At the r2SCAN meta-GGA level, LiTiIrSn in F-43m shows a bulk modulus of 156 GPa.

According to SevenNet-l3i5 (machine-learned potential), Mo3Ru5 in P4/mmm (fixed W5Mo3 cell) has a bulk modulus of 165 GPa.